Crystal & Case & Theory & Remark & Reaction energy from the separated reactants to the adsorbed products [eV] & ΔEr for non-interacting reactants going to non-interacting products [eV] & Energy of desorption of the volatile product [eV] \\
\hline
amorphous HfO2 with 6.7 OH per nm² & reaction Mo(PhEt)2 → Mo(PhEt)* + PhEt (Mo(PhEt)2 = bis(ethylbenzene)molybdenum), 1.19 nm² cell & HSE06-D3(BJ)//r²SCAN+rVV10 & not checked against measurements; one patch of a glass that a learned potential made & -0.42 & 0.49 & 0.91 \\